Mo2AlC MAX phase by DFT-r2SCAN → shear modulus 128 GPa, Young's modulus 319 GPa
ordered Sn0.25Ge0.25Si0.5 in I-42d by the study of doping limits (r2SCAN, against HSE06's band edges) → n-type doping limit below the conduction-band bottom -0.43 eV, p-type doping limit above the valence-band top -1.26 eV
Cs2Pb2Te3 in C2/c by r2SCAN+rVV10 → net moment 0.0 μB/atom
La3Ni4P4O2 in I4/mmm by DFT-r2SCAN → volume 16 Å³/atom
Bi16CrTi15O56 in P-1 by DFT-r2SCAN (remark: the magnetic order is undecided) → largest atomic moment 1.72 μB, magnetisation 0.02 T
CeSn3O8 in Immm by DFT-HSE06 → energy of formation -2.0 eV/atom
TlY3N2 in P63/mmc by DFT-r2SCAN → volume 19 Å³/atom
Li2Mg3Si2 in R3m by r2SCAN+rVV10 → shear modulus 45 GPa, Young's modulus 104 GPa
Ag3PSe4 in Pmn21, temperature: 300 by Boltzmann equation in r2SCAN → mean width of the phonons, as a share of their frequency, at 300 K by the Boltzmann equation in r2SCAN 17.42 %
ScHfN2 in P63/mmc by DFT-r2SCAN → energy of formation -2.0 eV/atom
BaGeO3 in P21/c, (001) surface by G0W0 from r2SCAN, with the vacuum from r2SCAN → electron affinity by G0W0 at the most stable face 1.83 eV, ionisation energy by G0W0 at the most stable face 8.04 eV
HgGeSb2 in I-42d by HSE06+D3 → volume 30 Å³/atom